Computed values

ωB97X-D3(BJ) gives gaseous MnH(CO)4⁻ (doublet, anion of: tetracarbonylhydridomanganese) a largest ∠C–Mn–H of 167 deg.